In5NP4 (space group R3m), (11-20) surface, 8.1 Å film
functional: LDA
remark: doubtful: it includes the strain energy of another functional's geometry
surface energy: 0.66 J/m²

VRhNiZn (110) (space group No. 99), 3.8 Å film
functional: PET-OMat-S (machine-learned potential)
surface energy: 1.98 J/m²

Pt3Ag2 (space group P-3m1), (0001) surface, 11.8 Å film
functional: GGA-PBEsol
surface energy: 1.31 J/m²

L12 USn3 (111), 7.9 Å film
functional: HSE06
remark: not the ground state; doubtful: it includes the strain energy of another functional's geometry
surface energy: 0.37 J/m²

InBP2 (11-20) (space group No. 156), 9.0 Å film
functional: PBEsol+D3
remark: doubtful: it includes the strain energy of another functional's geometry
surface energy: 0.20 J/m²

BaCu2In (10-10) (space group No. 194), 11.7 Å film
functional: LDA
remark: doubtful: it includes the strain energy of another functional's geometry
surface energy: 1.01 J/m²

MgHfIr2 (110) (space group No. 123), 4.5 Å film
functional: HSE06
remark: doubtful: it includes the strain energy of another functional's geometry
surface energy: 2.05 J/m²

Pb3SnSe4 (100) (space group No. 139), 9.1 Å film
functional: BEEF-vdW
remark: doubtful: it includes the strain energy of another functional's geometry
surface energy: 0.26 J/m²

TaW5Mo (100) (space group No. 42), 7.9 Å film
functional: HISS
remark: doubtful: it includes the strain energy of another functional's geometry
surface energy: 4.45 J/m²

CdHgS2 (100) (space group No. 115), 6.2 Å film
functional: LDA
remark: doubtful: it includes the strain energy of another functional's geometry
surface energy: 0.47 J/m²

Sn2HgS3 (100) (space group No. 139), 8.1 Å film
functional: GGA-PBEsol
surface energy: 0.22 J/m²

CaPt2Ga2 (space group P4/nmm), (100) surface, 8.2 Å film
functional: r²SCAN
surface energy: 1.16 J/m²

SrCaInN (001) (space group No. 63), 7.4 Å film
functional: r²SCAN
surface energy: 0.66 J/m²

YbPb3 (111) (space group No. 221), 11.1 Å film
functional: GGA-PBEsol
surface energy: 0.54 J/m²

Zr2Ti3C5 (010) (space group No. 71), 8.9 Å film
functional: HSE06
remark: doubtful: it includes the strain energy of another functional's geometry
surface energy: 1.65 J/m²

La2RhPtP2 (11-20) (space group No. 187), 6.2 Å film
functional: r²SCAN
surface energy: 1.37 J/m²